Computed values

The nitrogen–vacancy complex (N_Si–v_Si) in Si-I (charge 0, spin 1/2, about Cs symmetry, nucleus: Si with 4 Si at 2.34 to 2.38 Å, 5.9 Å from the atom with the most spin, mean of 2 alike) was studied in DD-PBE0 on HSE06 geometries, where its spin density integrated over the atom's Voronoi cell equals 0.027 electrons.

Within r²SCAN on HSE06 geometries, the boron–fluorine complex (B_C–F_C) in 4H-SiC (space group P63mc) (4H polytype, charge +1, spin 1/2, on the quasi-cubic site of C and the quasi-cubic site of C, about C1 symmetry, nucleus: Si with 3 C at 1.84 to 1.86 Å, with the most spin) (remark: this charge is never the stable one) is found to have a spin density integrated over the atom's Voronoi cell of 0.331 electrons.